We ran PBEsol on NiW3 (space group Pm-3n) and found that its electronic density of states near the Fermi level (within about 0.2 eV) is 1.035 states/eV per atom.